First-principles data

At the HSE06+D3(BJ) level, an O vacancy near the interface of amorphous HfO2 on monolayer WSe2 (5.2 Å into the amorphous HfO2 from interface 1, at a site bonded to 4 Hf, Fermi level at the VBM of monolayer WSe2, against O2 molecules) (remark: one site in one model; a nearby site is lower; a lower state of another sort isn't counted; a lower structure may be missing; not checked against measurements) shows a formation energy for a defect charge of +2 of 3.72 eV.
At the PBEsol level, the Cd–vacancy pair moving on the Be sublattice in wurtzite beryllia (space group P6₃mc, no. 186) (path: the lowest for long-range travel within one plane, charge -2) (remark: a rival form or path lies close; not checked against measurements) shows a minimum eigenvalue of ΔPij = Pij(saddle) − ⟨Pij(ground state)⟩, averaged over orientations, P being the elastic dipole tensor (positive for expansion) of -6.6 eV, a second-largest eigenvalue of the migration dipole tensor P_sad − ⟨Pgs⟩, ground state averaged over its orientations, positive sign for dilation of 2.2 eV and a highest principal value of the activation elastic dipole tensor (saddle point minus orientation-averaged ground state, positive for expansion) of 5.8 eV.